Calculated properties

Task: estimate the LDA result for the cesium scandium thallium chloride Cs2ScTlCl6 (No. 225) (biaxial ε∥ = -0.8%, (001) plane).
Answer: average electron effective mass 1.28 m₀

Task: estimate the r2SCAN result for ordered Hf0.25Zr0.5Ti0.25O2 (No. 166).
Answer: average electron effective mass 2.53 m₀